Simulation summary

Formula  Theory  Remark  Result
CuPd (110)/In<sub>2</sub>O<sub>3</sub> (0001) (corundum structure)  r²SCAN+rVV10 with HSE06 band edges  -  Schottky barrier to the conduction band 0.05 eV
cubic Ir (100) on top of trigonal HfSe<sub>2</sub> (0001)  r²SCAN+rVV10 with HSE06 band edges  this method failed a lab check: a barrier's change between two metals on one substrate  Schottky barrier to the conduction band 0.28 eV; Schottky barrier to the valence band 0.72 eV
interface between Zr<sub>2</sub>Si and Si (100), with Se segregated at the interface  r²SCAN with HSE06 band edges  this method failed its lab check  Schottky barrier to the conduction band 0.35 eV; Schottky barrier to the valence band 0.76 eV
amorphous Lu0.7Al0.3O1.5 on 4H-SiC  r²SCAN with hybrid band edges  a learned potential made the glass; this method failed a lab check: barrier for electrons  electron injection barrier 0.571 eV
cubic ScAl<sub>3</sub> (100) on top of trigonal Mg<sub>3</sub>Sb<sub>2</sub> (10-11)  r²SCAN+rVV10 with HSE06 band edges  this method failed a lab check: a barrier's change between two metals on one substrate  Schottky barrier to the conduction band -0.14 eV; Schottky barrier to the valence band 0.66 eV
amorphous BaSiO<sub>3</sub>/GaN heterojunction  r²SCAN with hybrid band edges  a learned potential made the glass; this method failed a lab check: barrier for electrons  electron injection barrier 2.419 eV
interface between ScB<sub>12</sub> and InAs (100)  r²SCAN with HSE06 band edges  this method failed its lab check  Schottky barrier to the conduction band -0.71 eV; Schottky barrier to the valence band 0.96 eV
interface between Ni<sub>3</sub>Si and AlGaN<sub>2</sub> (0001)  r²SCAN with HSE06 band edges  this method failed its lab check  Schottky barrier to the conduction band 2.31 eV; Schottky barrier to the valence band 1.88 eV
Pbcn W2C(010) on P63/mmc LiNbO2(0001)  r²SCAN+rVV10 with HSE06 band edges  this method failed a lab check: a barrier's change between two metals on one substrate  Schottky barrier to the conduction band 2.24 eV; Schottky barrier to the valence band 0.12 eV
interface between NbSi<sub>2</sub> and AlN (000-1)  r²SCAN with HSE06 band edges  this method failed its lab check  Schottky barrier to the conduction band 2.11 eV; Schottky barrier to the valence band 3.50 eV
ZrSi(001)/Si(111) contact  r2SCAN  an idealized interface; this method failed its lab check  Schottky barrier height for electrons 0.17 eV; p-type Schottky barrier height 0.61 eV
Pm-3n Mo3Ga(110) on Pbam PbZrO3(100)  r²SCAN+rVV10 with HSE06 band edges  this method failed a lab check: a barrier's change between two metals on one substrate  Schottky barrier to the conduction band 1.35 eV; Schottky barrier to the valence band 2.18 eV